RuPdO4, (010)-cut slab, ~10 Å slab cut parallel to the {110} planes of the tetragonal parent structure / PBEsol / E_vac − EF 6.41 eV
Ga in Cmcm, (010) surface, 12.0 Å film / r2SCAN+D3(BJ) / E_vac − EF 4.47 eV [experiment: Ga (Cmce): work function 4.12 eV (photoelectric)]
Ta3B2(101) surface in P4/mbm, No. 127, 8.7 Å thick layer / HSE06 / E_vac − EF 3.88 eV
Ni3CuAl2 in Cmmm, (100) surface, 3.5 Å film / PBEsol / E_vac − EF 4.56 eV
CoPtCuAl5, (110)-cut slab, thickness ~8 Å, In replacing the outermost Al atoms / HSE06 / E_vac − EF 4.27 eV
Nb2TiSe6, two-dimensional crystal / vdW-DF-C09 / E_vac − EF 5.15 eV
NbNi8, (100)-cut slab, roughly 11 Å in thickness, a {110} face of the cubic parent, outermost nickel substituted with palladium / HSE06 (remark: doubtful) / E_vac − EF 4.50 eV
RuRh2Pd(110) surface in P4/mmm, No. 123, 3.8 Å thick layer / HSE06 / E_vac − EF 4.96 eV
PtTe in P42/mmc, (101) surface, 3.4 Å film / mBEEF / E_vac − EF 5.89 eV
CaPdNiP2, (100)-cut slab, thickness ~8 Å, La replacing the outermost Ca atoms / PBEsol / E_vac − EF 3.65 eV
Sc6Zr2Ag, (10-10)-cut slab, ca. 15 Å thick, in the ordered crystal's own setting, outermost Sc sites occupied by Y / HSE06 / E_vac − EF 3.53 eV
Sc3Au2CuZn3(10-10) surface in P-62m, No. 189, 12.2 Å thick layer / PBEsol / E_vac − EF 3.74 eV